Simulation summary

| compound | symmetry | functional | result |
|---|---|---|---|
| ordered Rb₀.₂₅K₀.₇₅Cl | Pm3̄m | r2SCAN+rVV10 | shortest K–Cl distance 3.16 Å; shortest Rb–Cl distance 3.16 Å |
| C₁₀H₈Cl₂F₄Hg₂O₂ | P1̄ | r2SCAN+rVV10 | shortest H–C distance 1.09 Å; shortest C–O distance 1.23 Å; shortest C–F distance 1.33 Å; C–C nearest-neighbor distance 1.38 Å; shortest Hg–C distance 2.06 Å; shortest Hg–Cl distance 2.33 Å |
| Ti₂VNi intermetallic | P4/mmm | r2SCAN | shortest Ti–Ni distance 2.62 Å; shortest Ti–V distance 2.69 Å |
| Ti₅NiRh₄ intermetallic | P4/mmm | r2SCAN | shortest Ti–Ni distance 2.62 Å; shortest Ti–Rh distance 2.67 Å |